{"compound": "NiF3 (nickel trifluoride)", "space_group": "C2/m", "method": "r2SCAN+U+rVV10", "m_h* (8° from c) [m0]": 8.3, "hole effective mass m_h* at 8° from the (100) normal [m0]": 31, "hole effective mass along [010] [m0]": 44}
{"compound": "Ti3Ru4Al intermetallic", "space_group": "I4/mmm", "method": "DFT-r2SCAN", "color coordinate L*": 81, "CIELAB a* (+ red, − green)": -3, "CIELAB yellow-blue coordinate b*": 0.00, "chroma C*": 3}
{"compound": "Y2PdPt3In2", "space_group": "P3m1", "method": "DFT-r2SCAN", "nearest-neighbour Pt–In distance [Å]": 2.74, "nearest-neighbour Pd–In distance [Å]": 2.75, "nearest-neighbour Y–Pt distance [Å]": 2.97}
{"compound": "magnesium tin molybdenum oxide MgSnMoO6", "space_group": "P42nm", "method": "r2SCAN shifted to the HSE06 gap", "long-wavelength limit of the optical refractive index n_∞": 2.28, "ion-clamped dielectric constant": 5.19, "index of refraction at 589 nm": 2.41, "long-wavelength refractive-index anisotropy": 0.102, "birefringence value (Δn) at λ = 589 nm": 0.095, "direct absorption onset at α = 1 μm⁻¹ [eV]": 3.21}
{"compound": "Au2 Gd1 In3 Pt1 Y2", "space_group": "Amm2", "method": "DFT-r2SCAN", "Gd-site μ_spin magnitude (incl. SOC) [Bohr magnetons]": 7.08}
{"compound": "yttrium scandium selenide Y4ScSe5", "space_group": "I4/m", "method": "DFT-r2SCAN", "V_zz(Y) [×10²¹ V/m²]": 0.77, "EFG asymmetry parameter η at the Y site": 0.39, "V_zz(Sc) [×10²¹ V/m²]": 1.07, "EFG asymmetry parameter η at the Sc site": 0.00, "Sc quadrupolar coupling constant C_Q (absolute value) [MHz]": 5.70, "highest pure quadrupole resonance frequency of scandium [MHz]": 1.22}
{"compound": "C14H8N6Ni2", "space_group": "C2/c", "method": "r2SCAN+rVV10", "stiffness coefficient c44 [GPa]": 9.0, "stiffness coefficient c55 [GPa]": 28.6, "stiffness coefficient c66 [GPa]": 13.2, "stiffness coefficient c15 [GPa]": -15.9, "stiffness coefficient c25 [GPa]": -1.6, "stiffness coefficient c35 [GPa]": -8.7}
{"compound": "Au6 Ge2 Sb1", "space_group": "C2/m", "method": "DFT-r2SCAN", "cell volume per atom [Å³ per atom]": 20}